Compound	Space group	Case	Theory	Remark	Result	experimental value
A15 V3Ga	Pm-3n	-	PBEsol	-	mass density 6.934 g/cm3; ⟨d_NN⟩ 2.441 angstrom; unit cell dimension a 4.741 angstrom; Ga-site bond length averaged over the 12 nearest neighbours 2.651 angstrom	density = 6.6 g/cm³ (A15 (Cr3Si type)), a = 4.83 Å (Cr3Si type)
BaHfV2O8	P-3m1, trigonal	-	CHGNet 0.3.0 (machine-learned potential)	-	mean atomic volume 17 A^3/atom	-
Y5La3Sb8	R-3m, rhombohedral	-	MACE-MPA-0 (machine-learned potential)	-	C44 45.58 GPa; ν_H 0.249; longitudinal wave velocity of the polycrystalline aggregate 4.074 km s⁻¹; polycrystalline shear wave velocity 2.356 km s⁻¹; elastic Debye temperature θ_D 245.4 K	-
B1 magnesium telluride	-	+0.5% uniaxial strain along [001]	PBEsol	-	calculated electronic band gap 0.4 eV	unstrained MgTe (phase not stated): band gap = 3.49 eV
NbW3Ni4Ge4	Pm, monoclinic	-	PBEsol	-	mean atomic volume 13 A^3/atom	-
Mn2FePtPd2	P4mm, tetragonal	-	LDA+SOC	not the ground state	net spin moment 1.9 μ_B/atom	-
Cd3STe2	Imm2	-	HSE06	-	calculated lowest direct bandgap 1.139 eV	-
LaZnPS	R-3m	-	PET-MAD-S 1.6 (machine-learned potential)	-	bulk modulus B 50 GPa	-
Ca3CoC4	C2/m, monoclinic	-	PBEsol	-	enthalpy of formation -0.1 eV/atom	-
BeCd5S4Te2	P3m1	-	HSE06	-	calculated electronic band gap 0.7 eV	-
SrMg2Ir4Si4	I-42m, tetragonal	-2% uniaxial strain along [100]	PET-MAD-S 1.6 (machine-learned potential)	-	mean atomic volume 18 A^3/atom	-
PbFe2Cl6	P-31m	-	PBEsol	without LO-TO splitting	highest phonon wavenumber at q = 0 (without LO–TO splitting) 263 cm⁻¹	-
UAs2	Pnma	+3.6% biaxial strain in the (100) plane, other dimensions held	SevenNet-0 (machine-learned potential)	-	E_strained − E_unstrained 31.31 meV atom⁻¹; average of the two in-plane principal stresses (tension taken as positive) 5.920 GPa	-
LuCuSSe	C2/m	-	PET-OMAD-S (machine-learned potential)	-	frequency of the lowest Γ-point optical mode (negative values denote imaginary frequencies) 55.74 cm⁻¹	-
carbon dioxide phase III	-	-	M11	-	calculated electronic band gap 13.7 eV	-
WTa5Ti2	P-4m2, tetragonal	-	RPA@r2SCAN	-	enthalpy of formation 0.0 eV/atom	-